formula	space group	functional	calculated E<sub>gap</sub> [eV]
InCuAg	I4mm	PW91	0.0